DFT results

Bi at the Sn position (Bi_Sn) (site 4 of 6) in AuCuInSn₃ (space group P3m1) (1-in-18 replacement) was studied in HSE12s, where its DOS within ~0.4 eV of EF equals 0.342 states/eV per atom. Within r2SCAN+SOC, the RhPt (101̄1) surface (space group R3̄m) (t_film = 9.4 Å) is found to have a DOS within ~0.2 eV of EF of 1.625 states/eV per atom. Mn at the In position (Mn_In) in TlSe-type InGaTe₂ (1-in-8 replacement) was studied in r2SCAN+rVV10 (remark: doubtful: the cell's symmetry or starting geometry may have kept it from a lower structure), where its substitutional energy equals 1.20 eV. SiN₂ (space group Pa3̄) was studied in HSEsol, where its calculated energy band gap equals 6.81 eV.